DFT results

bare copper(111), reaction MoCl5 → MoCl4* + Cl*, 0.88 nm² cell, gas at 10 Pa / transition-state theory on rev-vdW-DF2//r2SCAN+rVV10 (remark: this method missed its lab check on sticking probabilities; the product can fall back, so it assumes a further step that takes 1 s) / log10 of the site-normalised net rate (s⁻¹) at 150 °C, parallel reactions not considered 2.1 / log10 of the site-normalised net rate (s⁻¹) at 250 °C, parallel reactions not considered 1.7 / log10 of the site-normalised net rate (s⁻¹) at 350 °C, parallel reactions not considered 1.4 / log10 of the site-normalised net rate (s⁻¹) at 450 °C, parallel reactions not considered 1.2
gas-phase dissociative ionization e⁻ + TiF4(NMe3) → TiF4⁺ + NMe3 + 2 e⁻ / r2SCAN-D4//ωB97X-D3(BJ) (remark: not checked against measurements) / E_th (thermochemical, 0 K) 15.28 eV
C6H6 adsorbed on Ru/Si-terminated CsCl-type RuSi(110) / detailed balance with unit sticking on rev-vdW-DF2 (remark: this method missed its lab check on binding energies) / log10 of the thermal desorption rate constant k_des in s⁻¹ at 200 °C 9.3 / log10 of the thermal desorption rate constant k_des in s⁻¹ at 300 °C 10.6 / log10 of the thermal desorption rate constant k_des in s⁻¹ at 400 °C 11.4
clean TiN(100), reaction [C4H3S]* + Ru(EtCp)2 → EtCp* + [C4H3S]Ru(EtCp)* (Ru(EtCp)2 = bis(ethylcyclopentadienyl)ruthenium) at a full inhibitor layer of thiophene (bound by thiophene → C4H3S* + ½ H2; 3.9 per nm²), less one molecule per cell,, 1.78 nm² cell / optB88-vdW//r2SCAN+rVV10 (remark: not checked against measurements; from a constrained structure, not a true saddle) / apparent activation energy relative to the separated reactants 2.48 eV / activation energy from the adsorbed state 3.82 eV